Calculated properties

Q: What does PBEsol give for Fe3Mo3Ge2 (space group R32, No. 155)?
A: The V/N is 13.1 A^3/atom.